Task: estimate the PBE+D3(BJ) result for W4SSe7 (P3m1).
Answer: direction-averaged hole mass mh (harmonic mean) 0.976 m₀

Task: estimate the DFT (PBE) result for GaO3Sc (R3c) (-1.6% uniaxial strain along [11-20]) (remark: doubtful).
Answer: direction-averaged hole mass mh (harmonic mean) 1.855 m₀

Task: estimate the DFT (PBE) result for CdS2Zn (P3m1) (+0.75% uniaxial strain along [1-100]).
Answer: direction-averaged hole mass mh (harmonic mean) 0.417 m₀, ΔE vs. the undeformed cell 0.170 meV/atom and σ (uniaxial, tension positive) 0.452 GPa

Q: What does DFT (LDA) give for F12HfSnTl4 (P-3m1) (remark: doubtful)?
A: The direction-averaged hole mass mh (harmonic mean) is 2.002 m₀.

Task: estimate the DFT (PBE) result for CdTe2Zn (Pmm2) (+0.5% biaxial strain in the (001) plane).
Answer: direction-averaged hole mass mh (harmonic mean) 0.153 m₀, ΔE vs. the undeformed cell 0.189 meV/atom and half-trace of the in-plane stress tensor (compression negative) 0.237 GPa

Task: estimate the DFT (r2SCAN) result for ScAlN2 (R-3m).
Answer: direction-averaged hole mass mh (harmonic mean) 0.479 m₀

Task: estimate the WC result for an atomically thin sheet of GaInS2 (remark: doubtful).
Answer: direction-averaged hole mass mh (harmonic mean) 3.659 m₀

Task: estimate the DFT (PBE) result for H2YGaO4 (Pm) (-2% biaxial strain in the (001) plane) (remark: doubtful).
Answer: direction-averaged hole mass mh (harmonic mean) 1.832 m₀

Q: What does DFT (PBEsol) give for BrLaS4Sc2 (P4/mmm) (+4.5% shear strain between [001] and [100])?
A: The direction-averaged hole mass mh (harmonic mean) is 0.612 m₀, the ΔE vs. the undeformed cell is 1.217 meV/atom and the shearing stress (τ) is 0.309 GPa.

Q: What does DFT (PBEsol) give for BaO6SrTi2 (P4/mmm) (+3% biaxial strain in the (001) plane, other dimensions held) (remark: doubtful)?
A: The direction-averaged hole mass mh (harmonic mean) is 1.184 m₀.

Q: What does DFT (PBEsol) give for MgS4Te2Zn5 (P3m1) (+4.5% biaxial strain in the (0001) plane, other dimensions held) (remark: doubtful: the gap is so narrow that the bands may be inverted)?
A: The direction-averaged hole mass mh (harmonic mean) is 0.295 m₀.

Q: What does DFT (LDA) give for GeS2Sn (Pmn21)?
A: The direction-averaged hole mass mh (harmonic mean) is 0.243 m₀, the shear modulus (VRH average) is 30.82 GPa, the modulus of elasticity (Hill average) is 76.97 GPa and the Poisson's ratio (Voigt–Reuss–Hill average) is 0.249.

Q: What does vdW-DF-C09 give for ZrTi3O8 (Cm) (-1.5% biaxial strain in the (010) plane)?
A: The direction-averaged hole mass mh (harmonic mean) is 2.442 m₀.

Q: What does DFT (PBEsol) give for GeSc2Se2Te2 (Imm2) (remark: doubtful: the gap is so narrow that the bands may be inverted)?
A: The direction-averaged hole mass mh (harmonic mean) is 0.244 m₀.

Task: estimate the WC result for BaCaO6Ti2 (P4mm) (remark: doubtful).
Answer: direction-averaged hole mass mh (harmonic mean) 1.536 m₀

Q: What does DFT (PBEsol) give for HfO10Sc4Zr (Amm2) (-1.5% biaxial strain in the (001) plane, other dimensions held) (remark: doubtful: the differences between the cells may be largely numerical noise or rounding)?
A: The direction-averaged hole mass mh (harmonic mean) is 1.532 m₀.

Q: What does DFT (LDA) give for half-Heusler BiCoZr (+4.5% biaxial strain in the (110) plane)?
A: The direction-averaged hole mass mh (harmonic mean) is 0.338 m₀.

Q: What does PW91 give for YGaP2 (P3m1)?
A: The direction-averaged hole mass mh (harmonic mean) is 1.269 m₀.

Q: What does PBE+D3(BJ) give for MoS2Se2W (Cm) (+1.2% uniaxial strain along [001])?
A: The direction-averaged hole mass mh (harmonic mean) is 0.736 m₀, the ΔE vs. the undeformed cell is 1.527 meV/atom and the σ (uniaxial, tension positive) is 2.315 GPa.

Task: estimate the DFT (PBEsol) result for SnWO5 (Cm) (at 5 GPa).
Answer: direction-averaged hole mass mh (harmonic mean) 4.803 m₀

Q: What does PBE+D3(BJ) give for CGaLi (P63/mmc)?
A: The direction-averaged hole mass mh (harmonic mean) is 0.331 m₀.

Task: estimate the DFT (PBEsol) result for Ba2CaWO6 (Fm-3m) (+0.8% biaxial strain in the (001) plane) (remark: doubtful).
Answer: direction-averaged hole mass mh (harmonic mean) 1.678 m₀

Q: What does DFT (LDA) give for AlAs2Ga2Sb (Cm)?
A: The direction-averaged hole mass mh (harmonic mean) is 0.106 m₀.

Task: estimate the DFT (r2SCAN) result for Hf3N4O6Ti3 (Cm) (+2.4% biaxial strain in the (001) plane, other dimensions held) (remark: doubtful).
Answer: direction-averaged hole mass mh (harmonic mean) 1.639 m₀ and ΔE vs. the undeformed cell 20.78 meV/atom